## CoSi (space group P213), B20 structure, in tension along [111], other stresses relaxed
DFT (r2SCAN) results
length of the most stretched Co–Si bond at 12.5% tensile strain: 2.573 Å
length of the most stretched Co–Si bond at 15% tensile strain: 2.633 Å
length of the most stretched Co–Si bond at 17.5% tensile strain: 2.691 Å
length of the most stretched Co–Si bond at 20% tensile strain: 2.747 Å
length of the most stretched Co–Si bond at 22.5% tensile strain: 2.805 Å
length of the most stretched Co–Si bond at 25% tensile strain: 2.889 Å

## CoSi2 (space group Fm-3m), fluorite-type structure, under a constant hydrostatic tension of 2 GPa, in shear on (001) along [110], other stresses relaxed, stress and strain counted from the hydrostatic state
DFT (r2SCAN) results
separation of the cobalt–silicon neighbours most extended by the load when sheared to 0% strain: 2.308 Å
separation of the cobalt–silicon neighbours most extended by the load when sheared to 1.4% strain: 2.314 Å
separation of the cobalt–silicon neighbours most extended by the load when sheared to 3.5% strain: 2.324 Å
separation of the cobalt–silicon neighbours most extended by the load when sheared to 7% strain: 2.341 Å
separation of the cobalt–silicon neighbours most extended by the load when sheared to 10.5% strain: 2.357 Å